Simulation summary

According to r2SCAN, Zr₂Pd₉Ag (P4/mmm, no. 123) has a Drude plasma energy ħΩ_p of 3.76 eV, an RMS Fermi velocity of 4.87 ×10⁵ m/s, a λ × ρ0 of 20.4 ×10⁻¹⁶ Ω m², a minimum plasma frequency of 1.65 eV, a maximum plasma frequency of 4.46 eV and a ρλ along the most favorable axis of 15.2 ×10⁻¹⁶ Ω m².

At the r2SCAN level, Ta₄Ni₄Ir₅ (I4/m, no. 87) shows a Drude plasma energy ħΩ_p of 2.52 eV, an RMS Fermi velocity of 2.71 ×10⁵ m/s, a λ × ρ0 of 23.1 ×10⁻¹⁶ Ω m², a minimum plasma frequency of 2.08 eV, a maximum plasma frequency of 3.24 eV and a ρλ along the most favorable axis of 14.5 ×10⁻¹⁶ Ω m².

At the r2SCAN level, Ti5PtZn4 (P4/mmm) shows a Drude plasma energy ħΩ_p of 2.33 eV, an RMS Fermi velocity of 2.71 ×10⁵ m/s, a λ × ρ0 of 27.9 ×10⁻¹⁶ Ω m², a minimum plasma frequency of 1.80 eV, a maximum plasma frequency of 2.56 eV and a ρλ along the most favorable axis of 24.4 ×10⁻¹⁶ Ω m².

At the r2SCAN level, SrPd₅As₃ (Cmcm, no. 63) shows a Drude plasma energy ħΩ_p of 2.59 eV, an RMS Fermi velocity of 3.68 ×10⁵ m/s, a λ × ρ0 of 29.2 ×10⁻¹⁶ Ω m², a minimum plasma frequency of 2.09 eV, a maximum plasma frequency of 3.13 eV and a ρλ along the most favorable axis of 21.3 ×10⁻¹⁶ Ω m².

At the r2SCAN level, Zr₆In₂N (Fm3̄m, no. 225) shows a Drude plasma energy ħΩ_p of 1.96 eV, an RMS Fermi velocity of 1.88 ×10⁵ m/s, a λ × ρ0 of 26.5 ×10⁻¹⁶ Ω m² and a transport spin polarisation of -78 %.

At the r2SCAN level, RhInGa (P-62m) shows a Drude plasma energy ħΩ_p of 4.40 eV, an RMS Fermi velocity of 6.35 ×10⁵ m/s, a λ × ρ0 of 17.5 ×10⁻¹⁶ Ω m², a minimum plasma frequency of 3.90 eV, a maximum plasma frequency of 4.63 eV and a ρλ along the most favorable axis of 16.6 ×10⁻¹⁶ Ω m².

At the r2SCAN level, TiNb₆Pt (Amm2, no. 38) shows a Drude plasma energy ħΩ_p of 5.05 eV, an RMS Fermi velocity of 4.12 ×10⁵ m/s, a λ × ρ0 of 8.89 ×10⁻¹⁶ Ω m², a minimum plasma frequency of 4.54 eV, a maximum plasma frequency of 5.73 eV and a ρλ along the most favorable axis of 7.54 ×10⁻¹⁶ Ω m².

According to r2SCAN, Zr₂GaSb (P2₁/m, no. 11) has a Drude plasma energy ħΩ_p of 2.83 eV, an RMS Fermi velocity of 4.34 ×10⁵ m/s, a λ × ρ0 of 28.9 ×10⁻¹⁶ Ω m², a minimum plasma frequency of 2.68 eV, a maximum plasma frequency of 2.91 eV and a ρλ along the most favorable axis of 27.6 ×10⁻¹⁶ Ω m².

According to r2SCAN+rVV10, Sr2C2I (P-1) has a Drude plasma energy ħΩ_p of 1.87 eV, an RMS Fermi velocity of 3.83 ×10⁵ m/s, a λ × ρ0 of 56.2 ×10⁻¹⁶ Ω m², a minimum plasma frequency of 0.95 eV, a maximum plasma frequency of 2.35 eV and a ρλ along the most favorable axis of 34.0 ×10⁻¹⁶ Ω m².

According to r2SCAN, Ti₆NiRh₅ (Immm, no. 71) has a Drude plasma energy ħΩ_p of 3.79 eV, an RMS Fermi velocity of 2.70 ×10⁵ m/s, a λ × ρ0 of 10.8 ×10⁻¹⁶ Ω m², a minimum plasma frequency of 3.20 eV, a maximum plasma frequency of 4.73 eV and a ρλ along the most favorable axis of 6.92 ×10⁻¹⁶ Ω m².

At the r2SCAN level, EuPt₂As₂ (P4/nmm, no. 129) shows a Drude plasma energy ħΩ_p of 3.31 eV, an RMS Fermi velocity of 3.42 ×10⁵ m/s, a λ × ρ0 of 18.8 ×10⁻¹⁶ Ω m², a minimum plasma frequency of 2.36 eV, a maximum plasma frequency of 3.70 eV and a ρλ along the most favorable axis of 15.1 ×10⁻¹⁶ Ω m².

According to r2SCAN, Nb₆GaC₄ (Cmcm, no. 63) has a Drude plasma energy ħΩ_p of 3.02 eV, an RMS Fermi velocity of 3.63 ×10⁵ m/s, a λ × ρ0 of 21.3 ×10⁻¹⁶ Ω m², a minimum plasma frequency of 2.63 eV, a maximum plasma frequency of 3.22 eV and a ρλ along the most favorable axis of 18.7 ×10⁻¹⁶ Ω m².

According to r2SCAN, CaMg₃Al₂ (C2/m, no. 12) has a Drude plasma energy ħΩ_p of 4.13 eV, an RMS Fermi velocity of 6.24 ×10⁵ m/s, a λ × ρ0 of 19.2 ×10⁻¹⁶ Ω m², a minimum plasma frequency of 3.17 eV, a maximum plasma frequency of 4.54 eV and a ρλ along the most favorable axis of 15.9 ×10⁻¹⁶ Ω m².

At the r2SCAN level, Sr₂Ni₃ZnGe₄ (P4̄m2, no. 115) shows a Drude plasma energy ħΩ_p of 4.68 eV, an RMS Fermi velocity of 5.64 ×10⁵ m/s, a λ × ρ0 of 13.2 ×10⁻¹⁶ Ω m², a minimum plasma frequency of 3.52 eV, a maximum plasma frequency of 5.16 eV and a ρλ along the most favorable axis of 10.9 ×10⁻¹⁶ Ω m².

According to r2SCAN, Ba₂SrPt₇B₂ (R3̄m, no. 166) has a Drude plasma energy ħΩ_p of 2.90 eV, an RMS Fermi velocity of 5.43 ×10⁵ m/s, a λ × ρ0 of 33.1 ×10⁻¹⁶ Ω m², a minimum plasma frequency of 2.16 eV, a maximum plasma frequency of 4.00 eV and a ρλ along the most favorable axis of 19.1 ×10⁻¹⁶ Ω m².

At the r2SCAN level, ScCu₂Al₂ (I4/mmm, no. 139) shows a Drude plasma energy ħΩ_p of 5.60 eV, an RMS Fermi velocity of 6.56 ×10⁵ m/s, a λ × ρ0 of 10.7 ×10⁻¹⁶ Ω m², a minimum plasma frequency of 4.86 eV, a maximum plasma frequency of 5.93 eV and a ρλ along the most favorable axis of 9.49 ×10⁻¹⁶ Ω m².